## a single Co adatom on Cu(100) with Ir in a quarter of its top layer
DFT (PBEsol) results
remark: not checked against measurements; the adatom is partly embedded, or the surface buckles under it; probably depends on the cell's size; the added element's arrangement is assumed
exchange diffusion barrier with a surface atom: 0.483 eV

## single Mo adatom on the Al(111) surface whose outermost layer is one-quarter Mn
r2SCAN+rVV10 results
remark: not checked against measurements; the adatom is metastable, as it's lower once it enters or rearranges the surface; the adatom is partly embedded, or the surface buckles under it; the added element's arrangement is assumed
exchange diffusion barrier with a surface atom: 0.393 eV